Calculations on IrO4Ti (space group Pmmm) with DFT-PBE yield a cell volume per atom of 11 Å3/atom.

With DFT-PBEsol, we obtain for GaAl3N4 (space group P1) (Cm order with 42% unlike pairs) a cell volume per atom of 11 Å3/atom.

Calculations on HfO6Sr2Zr (space group P4/mmm) with DFT-PBEsol yield a cell volume per atom of 14 Å3/atom.

With PET-OMAD-S (machine-learned potential), we obtain for ZrTiN2 (space group R-3m) (-3.6% uniaxial strain along [11-20]) a cell volume per atom of 10 Å3/atom.

With DFT-PBEsol, we obtain for B2 AlIr a cell volume per atom of 13 Å3/atom.

Calculations on HfKLaO6Ti (space group F-43m) with DFT-PBEsol yield a cell volume per atom of 13 Å3/atom.

Calculations on HfWN2 (space group P-6m2) with DFT-PBEsol yield a cell volume per atom of 11 Å3/atom.

Calculations on CaAl2Si2-type As2BaCd2 with CHGNet 0.3.0 (machine-learned potential) yield a cell volume per atom of 29 Å3/atom.